{"compound": "Ba3SrS6", "space_group": "#44", "method": "r2SCAN", "density [g cm⁻³]": 4.101, "mean nearest-neighbor separation [Å]": 2.676, "cell length a [Å]": 5.921, "b [Å]": 5.929, "length of lattice vector c [Å]": 15.96, "average bond length from Ba to its 5 closest atoms [Å]": 3.163}
{"compound": "β′-MoO3", "space_group": "P21/c", "system": "N substituting for O (site 6 of 6), 1 in 24", "method": "r2SCAN", "net spin magnetization integrated over the cell [μ_B]": 1, "maximum atom-resolved spin moment [μ_B]": 0.573}